Compound & Case & Functional & Remark & Result \\
\hline
amorphous In-Ga-Zn oxide (In:Ga:Zn = 1:4:1) & Ga atom (bonded to 4 O; 3.68 Å from the defect) at an O vacancy holding one H (charge +1; as H on metal; the missing O was bonded to 1 In and 2 Ga; nearest metals Ga at 2.1 Å, In at 2.5 Å, Ga at 2.6 Å, Ga at 3.2 Å and Ga at 3.4 Å) & LAK on r2SCAN geometries & such values missed their lab check; a learned potential made the glass & ⁷¹Ga quadrupole coupling C_Q (eQV_zz/h) 20.2 MHz \\
a-GaZnO (Ga:Zn = 5:1) & Ga atom (neighbours O at 1.84, 1.84, 1.87 and 1.87 Å; nearest metal Ga at 2.92 Å; 2.0 Å from the defect) at an O vacancy (charge +2; the missing O was bonded to 3 Ga; nearest metals Ga at 1.8 Å, Ga at 2.0 Å, Ga at 2.4 Å, Ga at 3.2 Å and Ga at 3.2 Å) & LAK on r2SCAN geometries & such values missed their lab check; a learned potential made the glass & ⁷¹Ga quadrupole coupling C_Q (eQV_zz/h) 27.4 MHz; asymmetry parameter η of the electric field gradient tensor 0.27 \\
a-GaZnO (Ga:Zn = 2:1) & Ga atom (bonded to 5 O; 3.54 Å from the defect) at interstitial H (charge -1; as H on metal; nearest metals Ga at 1.6 Å, Ga at 3.3 Å, Ga at 3.4 Å, Ga at 3.5 Å and Ga at 3.5 Å) & DFT-r2SCAN & such values missed their lab check; a learned potential made the glass; usually not the lowest form at this charge & ⁷¹Ga quadrupole coupling C_Q (eQV_zz/h) -17.5 MHz; asymmetry parameter η of the electric field gradient tensor 0.53 \\
amorphous In-Ga oxide (In:Ga = 1:5) & Ga atom (bonded to 5 O at 1.86 to 2.00 Å), defect-free, quenched sample 7 & LAK on r2SCAN geometries & such values missed their lab check; a learned potential made the glass; the sign means little, as η is near 1 & ⁷¹Ga quadrupole coupling C_Q (eQV_zz/h) -15.6 MHz \\
amorphous Ga-Zn oxide (Ga:Zn = 1:1) & Ga atom (bonded to 4 O; 3.93 Å from the defect) at interstitial H (charge -1; as H on metal; nearest metals Zn at 1.7 Å, Ga at 1.8 Å, Zn at 3.1 Å, Zn at 3.2 Å and Ga at 3.2 Å) & DFT-r2SCAN & such values missed their lab check; a learned potential made the glass; usually not the lowest form at this charge & ⁷¹Ga quadrupole coupling C_Q (eQV_zz/h) 23.4 MHz; asymmetry parameter η of the electric field gradient tensor 0.33 \\
a-InGaO (In:Ga = 1:2) & Ga atom (bonded to 5 O at 1.85 to 2.11 Å) (the lower in coupling of 2 such), defect-free, melt-quenched sample 3 & LAK on r2SCAN geometries & such values missed their lab check; a learned potential made the glass & ⁷¹Ga quadrupole coupling C_Q (eQV_zz/h) -14.8 MHz \\